Calculated properties

Task: estimate the DFT (r2SCAN) result for ZnBeGe2As4 (I-42m, No. 121).
Answer: centroid of the occupied As 4s PDOS (E_VBM = 0) -11.21 eV, occupation n_4p per As atom 3.7 and centroid of the occupied As 4p PDOS (E_VBM = 0) -3.20 eV

Q: What does r²SCAN+U+rVV10 give for Tl4CrI6 (P4/mnc)?
A: The centroid of the occupied I 5p PDOS (E_VBM = 0) is -2.22 eV.